## Ga5P3AsSb (space group Cm)
GFN1-xTB (tight binding) results
volume per atom: 24 Å³/atom